Computed values

[PBEsol ΔSCF on r²SCAN+rVV10 geometries] amorphous SiO2 with 4.1 Si-CH3 per nm², C atom (in C4H8O; bonded to 3 H and C) of reacted butanal (turned into C5H11O (with CH3 from the slab, on Si)), coverage 0.69 per nm² (remark: not checked against measurements; one small patch, and a learned potential made the glass; other products may be lower): core-level C 1s binding-energy shift (relative to C bonded to 3 H and C in gaseous butanal) = -1.09 eV
[HSE06 ΔSCF on r²SCAN+rVV10 geometries] (0001) surface of β-Si3N4 with NH2 and NH coverages of 6.0 and 6.0 nm⁻², C atom (in C3H12HfN3; bonded to 2 H, N and C) of the adsorbed product of the step N-Hf(NH2)(NEtMe)2* + NH3 → N-Hf(NH2)2(NEtMe)* + HNEtMe (earlier: Hf(NEtMe)4 binds at N-H and loses NEtMe as HNEtMe, then NH3 replaces the grafted group's NEtMe with NH2, releasing HNEtMe), at a coverage of 0.67/nm² (remark: not checked against measurements; the product may have lower forms): ΔBE(C 1s) vs. gas-phase TEMAHf (reference C bonded to 2 H, N and C) = -1.39 eV
[PBEsol ΔSCF on r²SCAN+rVV10 geometries] surface-hydroxylated m-HfO2(-111) (2.3 OH_t and 2.3 OH_br per nm²), C atom (in C5H5Hf; bonded to H, 2 C and Hf; one of 5 alike) of the adsorbed product of the step O-H* + (O)2Hf(C5H5)(NMe2)* → (O)3Hf(C5H5)* + HNMe2 (earlier: HfCp(NMe2)3 binds at O-H and loses NMe2 as HNMe2, then the grafted group loses NMe2 as HNMe2 to another O-H), at a coverage of 0.76/nm² (remark: not checked against measurements; the product may have lower forms): C 1s core-level shift with respect to C bound to H, 2 C and Hf in gas-phase CpHf(NMe2)3 = 0.15 eV
[RPBE ΔSCF on r²SCAN+rVV10 geometries] bare Ru(0001) surface, C atom (in C2H5Ga; bonded to 2 H, C and Ga) of reacted GaEt3 (split into C2H5Ga (on Ru) and 2 × C2H5 (on Ru)), at a coverage of 0.99/nm² (remark: not checked against measurements; other products may be lower): core-level C 1s binding-energy shift (relative to C bonded to 2 H, C and Ga in gaseous GaEt3, after adding the adsorbate-free surface's work function) = -0.71 eV